Computed values

B2 lead sulfide, free holes
functional: r2SCAN + spin-orbit coupling
remark: The undoped crystal's own electrons and holes change the coefficient by 10 μV/K or more up to 10²¹ per cm³ at 300 K, up to 10²¹ at 600 K and up to 10²¹ at 900 K, and the second set's often at heavier doping and lower temperature too. Those values hang on the overlap, and on giving electrons and holes the same relaxation time. r2SCAN can close a real gap. HSE06 gives these bands no gap
thermopower at 900 K for a doping level of 1e+18 cm⁻³: 81 μV/K
thermopower at 900 K for a doping level of 1e+19 cm⁻³: 81 μV/K
thermopower at 900 K for a doping level of 1e+20 cm⁻³: 83 μV/K
thermopower at 900 K for a doping level of 1e+21 cm⁻³: 88 μV/K

Cd(N2H5)2(SO4)2 (cadmium hydrazinium sulfate) (P-1), free holes
functional: r2SCAN + spin-orbit coupling
thermopower at 900 K for a doping level of 1e+18 cm⁻³: 797 μV/K
thermopower at 900 K for a doping level of 1e+19 cm⁻³: 599 μV/K
thermopower at 900 K for a doping level of 1e+20 cm⁻³: 400 μV/K
thermopower at 900 K for a doping level of 1e+21 cm⁻³: 204 μV/K

MgAgAs-type ErAuSn, conduction electrons
functional: HSE
thermopower at 900 K for a doping level of 1e+18 cm⁻³: -3 μV/K
thermopower at 900 K for a doping level of 1e+19 cm⁻³: -30 μV/K
thermopower at 900 K for a doping level of 1e+20 cm⁻³: -173 μV/K
thermopower at 900 K for a doping level of 1e+21 cm⁻³: -87 μV/K

MgZn2O3 (Imm2), free holes
functional: r2SCAN + spin-orbit coupling
thermopower at 900 K for a doping level of 1e+18 cm⁻³: 824 μV/K
thermopower at 900 K for a doping level of 1e+19 cm⁻³: 626 μV/K
thermopower at 900 K for a doping level of 1e+20 cm⁻³: 429 μV/K
thermopower at 900 K for a doping level of 1e+21 cm⁻³: 241 μV/K

BaCa2PdO5 (Immm), conduction electrons
functional: r2SCAN + spin-orbit coupling
remark: The undoped crystal's own electrons and holes change the coefficient by 10 μV/K or more up to 10²⁰ per cm³ at 300 K, up to 10²⁰ at 600 K and up to 10²⁰ at 900 K, and the second set's often at heavier doping and lower temperature too. Those values hang on the overlap, and on giving electrons and holes the same relaxation time. r2SCAN can close a real gap. HSE06 gives these bands a gap of 1.29 eV
thermopower at 900 K for a doping level of 1e+18 cm⁻³: -134 μV/K
thermopower at 900 K for a doping level of 1e+19 cm⁻³: -134 μV/K
thermopower at 900 K for a doping level of 1e+20 cm⁻³: -136 μV/K
thermopower at 900 K for a doping level of 1e+21 cm⁻³: -87 μV/K

Ca2NbO3N (Cmc2_1), free holes
functional: HSE06 + spin-orbit coupling
thermopower at 900 K for a doping level of 1e+18 cm⁻³: 867 μV/K
thermopower at 900 K for a doping level of 1e+19 cm⁻³: 669 μV/K
thermopower at 900 K for a doping level of 1e+20 cm⁻³: 470 μV/K
thermopower at 900 K for a doping level of 1e+21 cm⁻³: 271 μV/K

TbS2 (terbium disulfide) (P2_1/c), conduction electrons
functional: HSE
thermopower at 900 K for a doping level of 1e+18 cm⁻³: -488 μV/K
thermopower at 900 K for a doping level of 1e+19 cm⁻³: -309 μV/K
thermopower at 900 K for a doping level of 1e+20 cm⁻³: -133 μV/K

ordered Ba1.5Ca0.5Ge (Ibam), conduction electrons
functional: r2SCAN + spin-orbit coupling
remark: The undoped crystal's own electrons and holes change the coefficient by 10 μV/K or more up to 10¹⁸ per cm³ at 300 K, up to 10¹⁹ at 600 K and up to 10²⁰ at 900 K, and the second set's often at heavier doping and lower temperature too. Those values hang on the gap, and on giving electrons and holes the same relaxation time. r2SCAN usually makes a gap too narrow. HSE06 gives these bands a gap of 0.33 eV
thermopower at 900 K for a doping level of 1e+18 cm⁻³: -47 μV/K
thermopower at 900 K for a doping level of 1e+19 cm⁻³: -93 μV/K
thermopower at 900 K for a doping level of 1e+20 cm⁻³: -144 μV/K
thermopower at 900 K for a doping level of 1e+21 cm⁻³: -89 μV/K

MgNb2O6 (Pbcn), holes
functional: HSE06 + spin-orbit coupling
thermopower at 900 K for a doping level of 1e+18 cm⁻³: 855 μV/K
thermopower at 900 K for a doping level of 1e+19 cm⁻³: 657 μV/K
thermopower at 900 K for a doping level of 1e+20 cm⁻³: 458 μV/K
thermopower at 900 K for a doping level of 1e+21 cm⁻³: 261 μV/K

Ge3(PO4)F3 (P1), holes
functional: r2SCAN + spin-orbit coupling
thermopower at 900 K for a doping level of 1e+18 cm⁻³: 782 μV/K
thermopower at 900 K for a doping level of 1e+19 cm⁻³: 584 μV/K
thermopower at 900 K for a doping level of 1e+20 cm⁻³: 386 μV/K
thermopower at 900 K for a doping level of 1e+21 cm⁻³: 193 μV/K

La2O2Se (lanthanum oxyselenide) (P-3m1), free holes
functional: HSE06 + spin-orbit coupling
thermopower at 900 K for a doping level of 1e+18 cm⁻³: 667 μV/K
thermopower at 900 K for a doping level of 1e+19 cm⁻³: 469 μV/K
thermopower at 900 K for a doping level of 1e+20 cm⁻³: 276 μV/K
thermopower at 900 K for a doping level of 1e+21 cm⁻³: 120 μV/K

ZnIn2SeS3 (P2/m), free holes
functional: r2SCAN + spin-orbit coupling
thermopower at 900 K for a doping level of 1e+18 cm⁻³: 696 μV/K
thermopower at 900 K for a doping level of 1e+19 cm⁻³: 498 μV/K
thermopower at 900 K for a doping level of 1e+20 cm⁻³: 305 μV/K
thermopower at 900 K for a doping level of 1e+21 cm⁻³: 139 μV/K